| crystal | symmetry | case | method | result |
|---|---|---|---|---|
| intermetallic Cu13Al3 | #123 | - | r2SCAN, quasi-harmonic to first order | r²SCAN orientation-averaged coefficient of linear thermal expansion at 300 K 14.71 10⁻⁶/K; r2SCAN average linear TEC in the range 300–1000 K 15.5 10⁻⁶/K; mode-averaged Grüneisen parameter at 300 K calculated with the r²SCAN functional 2.04; (∂P/∂T)_V at 300 K (r2SCAN) 6.62 MPa/K |
| Y4HgTe3 (yttrium mercury telluride) | #166 | - | r2SCAN+rVV10 | net spin moment 0.00 μ_B/atom |
| SrGa2Sb2O7 | #155 | - | HSE06 | V/N 17.1 Å³/atom |
| Mn2Pd3 | I4/mmm | (110) surface | r2SCAN | electron work function 4.41 eV |